* (100) LaRhGe surface (I41md), film thickness 8.7 Å: DFT (r2SCAN) computed band-gap energy 0.00 eV